| Crystal | Space group | Theory | CIELAB lightness L* | a* | CIELAB b* (+ yellow, − blue) | Chroma C* |
|---|---|---|---|---|---|---|
| Sr2Zn4Ga3Si | P-4m2 | r²SCAN | 77 | -4 | -1 | 4 |
| Hf5NbRu4 | P4/mmm | r²SCAN | 77 | 1 | 5 | 5 |
| orthorhombic Al6 Cu6 Sr1 | Immm, orthorhombic | r²SCAN | 81 | 0.00 | 0.00 | 1 |
| monoclinic Bi1 Co1 La4 | C2/m, monoclinic | r²SCAN | 76 | 1 | 1 | 2 |
| monoclinic La2 Pd3 Zn2 | C2/m, monoclinic | r²SCAN | 75 | 0.00 | 3 | 3 |
| tetragonal Mn2 Zn1 | I4/mmm, tetragonal | r²SCAN | 78 | -3 | 7 | 8 |
| hexagonal Ca2 Pd1 Si3 | P6/mmm, hexagonal | r²SCAN | 70 | -5 | -2 | 6 |
| Ba2Sr2Pt | P4/mmm | r²SCAN | 80 | -1 | 35 | 35 |
| cubic In1 Pd4 Sr1 | F-43m, cubic | r²SCAN | 83 | -1 | -1 | 1 |
| orthorhombic Au2 Ca1 In3 | Pmc21, orthorhombic | r²SCAN | 87 | 1 | 2 | 2 |
| tetragonal Hf1 Rh1 Zn1 Zr1 | P4mm, tetragonal | r²SCAN | 79 | -2 | 6 | 6 |
| Sc3MgRh2 | P4/mmm | r²SCAN | 73 | 4 | 13 | 13 |
| cubic Na15 Pb4 | I-43d, cubic | r²SCAN | 78 | -1 | 7 | 7 |
| rhombohedral Al12 Pd6 Sr1 | R-3m, rhombohedral | r²SCAN | 82 | -2 | 0.00 | 2 |
| orthorhombic In1 Nb3 Rh4 | Pmma, orthorhombic | r²SCAN | 80 | 2 | 1 | 2 |
| orthorhombic Al2 Ga3 Sc1 | Cmmm, orthorhombic | r²SCAN | 88 | -1 | 1 | 1 |